Calculations on silver orthovanadate(110) (space group No. 31) with DFT (r2SCAN) (remark: perhaps lowered by a distortion) yield a surface energy σ of 0.35 J/m².

With r2SCAN+rVV10, we obtain for Tl2Sn2S3(100) (space group No. 199) a surface energy σ of 0.33 J/m².

With r2SCAN+rVV10, we obtain for MgHgTe2(110) (space group No. 122) a surface energy σ of 0.35 J/m².

Calculations on V3ZnN(02-21) (space group No. 166) with DFT (r2SCAN) yield a surface energy σ of 2.33 J/m².

With DFT (PBEsol), we obtain for Ca2CuNiN2(001) (space group No. 136) a surface energy σ of 1.37 J/m².

With DFT (r2SCAN), we obtain for RuTaO5(110) (space group No. 55) a surface energy σ of 0.95 J/m².

Calculations on the (01-12) surface of MoAgAsS (space group P3m1) with r2SCAN+rVV10 (remark: may be polar) yield a surface energy σ of 1.24 J/m².

With r2SCAN+rVV10, we obtain for the (0001) surface of KZr3F13 (space group R-3m) a surface energy σ of 0.22 J/m².

Calculations on Cr2FeP3(112) (space group No. 14) with DFT (r2SCAN) yield a surface energy σ of 1.49 J/m².

Calculations on Fe2ZnAl3(001) (space group No. 98) with DFT (r2SCAN) yield a surface energy σ of 1.90 J/m².

Calculations on MnPt4Ag(001) (space group No. 123) with DFT (r2SCAN) yield a surface energy σ of 1.36 J/m².

With DFT (PBEsol), we obtain for NbVMn4(331) (space group No. 216) (non-spin-polarized) a surface energy σ of 3.41 J/m².

Calculations on Be7B2C3(10-10) (space group No. 186) with DFT (r2SCAN) yield a surface energy σ of 1.74 J/m².

With r2SCAN+rVV10, we obtain for BaSeS2(211) (space group No. 113) a surface energy σ of 0.60 J/m².

With DFT (r2SCAN), we obtain for BaReO3(211) (space group No. 221) a surface energy σ of 1.46 J/m².

With r2SCAN+rVV10, we obtain for LiMo4Co5Ge5(101) (space group No. 82) (non-spin-polarized) (remark: may be polar) a surface energy σ of 2.66 J/m².